| compound | symmetry | theory | result |
|---|---|---|---|
| Nb₂VGa₂ | P4/mbm | r2SCAN meta-GGA | mean net atomic charge of Nb from Bader analysis 0.75 e; mean net atomic charge of V from Bader analysis 0.65 e; mean net atomic charge of Ga from Bader analysis -1.08 e |
| Ag₂Al₅ | R3̄m | r2SCAN meta-GGA | mean net atomic charge of Ag from Bader analysis -0.68 e; mean net atomic charge of Al from Bader analysis 0.27 e |
| NbCuAuZn | P4mm | r2SCAN meta-GGA | mean net atomic charge of Nb from Bader analysis 0.90 e; mean net atomic charge of Cu from Bader analysis -0.48 e; mean net atomic charge of Au from Bader analysis -0.74 e; mean net atomic charge of Zn from Bader analysis 0.32 e |
| Rb2CaCu3F12 | C2/m | r2SCAN meta-GGA | mean net atomic charge of Rb from Bader analysis 0.94 e; mean net atomic charge of Ca from Bader analysis 1.70 e; mean net atomic charge of Cu from Bader analysis 1.67 e; mean net atomic charge of F from Bader analysis -0.72 e |
| La₂(SeO₄)₃ (lanthanum(III) selenate) | R3̄c | r2SCAN meta-GGA | mean net atomic charge of La from Bader analysis 2.36 e; mean net atomic charge of Se from Bader analysis 3.07 e; mean net atomic charge of O from Bader analysis -1.16 e |
| Sc₃Zr₂Ni₂ | C2/m | r2SCAN meta-GGA | mean net atomic charge of Sc from Bader analysis 1.29 e; mean net atomic charge of Zr from Bader analysis 0.27 e; mean net atomic charge of Ni from Bader analysis -2.21 e |
| Sc6RhIn3 | P21/m | r2SCAN meta-GGA | mean net atomic charge of Sc from Bader analysis 1.28 e; mean net atomic charge of Rh from Bader analysis -2.67 e; mean net atomic charge of In from Bader analysis -1.67 e |
| BaInF₅ | C2/c | r2SCAN meta-GGA | mean net atomic charge of Ba from Bader analysis 1.76 e; mean net atomic charge of In from Bader analysis 2.21 e; mean net atomic charge of F from Bader analysis -0.79 e |
| Ti₄VO₈ | P1 | r²SCAN+U | mean net atomic charge of Ti from Bader analysis 2.15 e; mean net atomic charge of V from Bader analysis 1.66 e; mean net atomic charge of O from Bader analysis -1.28 e |
| KAlWO₅ | C2/c | r2SCAN meta-GGA | mean net atomic charge of K from Bader analysis 0.85 e; mean net atomic charge of Al from Bader analysis 2.57 e; mean net atomic charge of W from Bader analysis 3.22 e; mean net atomic charge of O from Bader analysis -1.33 e |
| BaNi₅Sb₃ | Cmcm | r2SCAN meta-GGA | mean net atomic charge of Ba from Bader analysis 1.26 e; mean net atomic charge of Ni from Bader analysis -0.17 e; mean net atomic charge of Sb from Bader analysis -0.13 e |
| MgPdCuGa | F4̄3m | r2SCAN meta-GGA | mean net atomic charge of Mg from Bader analysis 1.61 e; mean net atomic charge of Pd from Bader analysis -1.22 e; mean net atomic charge of Cu from Bader analysis -0.45 e; mean net atomic charge of Ga from Bader analysis 0.07 e |
| BaMgF₄ (barium magnesium tetrafluoride) | Cmcm | r2SCAN meta-GGA | mean net atomic charge of Ba from Bader analysis 1.74 e; mean net atomic charge of Mg from Bader analysis 1.79 e; mean net atomic charge of F from Bader analysis -0.88 e |
| Sr₂PtAl₇ | P4̄m2 | r2SCAN meta-GGA | mean net atomic charge of Sr from Bader analysis 1.32 e; mean net atomic charge of Pt from Bader analysis -2.58 e; mean net atomic charge of Al from Bader analysis -0.01 e |
| Sr₂GaRhO₅ | Cmc2₁ | r2SCAN meta-GGA | mean net atomic charge of Sr from Bader analysis 1.58 e; mean net atomic charge of Ga from Bader analysis 1.90 e; mean net atomic charge of Rh from Bader analysis 1.24 e; mean net atomic charge of O from Bader analysis -1.26 e |
| Rb₂BaSrBr₆ | P2₁/c | r²SCAN+rVV10 | mean net atomic charge of Rb from Bader analysis 0.86 e; mean net atomic charge of Ba from Bader analysis 1.56 e; mean net atomic charge of Sr from Bader analysis 1.59 e; mean net atomic charge of Br from Bader analysis -0.81 e |